DFT results

crystal  symmetry  case  functional  result
Cd2Sn2NAs3  C2  -  PBEsol  density 6.040 g/cm³; mean distance to the nearest neighbour 2.337 Å; lattice constant a 12.51 Å; lattice constant b 5.914 Å; lattice constant c 5.781 Å; β of the conventional cell 115.6 °
rhombohedral In₅As₄Sb  R3m, no. 160  at 1 GPa  PET-OMAD-S (machine-learned potential)  lowest optical phonon at the zone centre (negative if imaginary) 27.30 cm⁻¹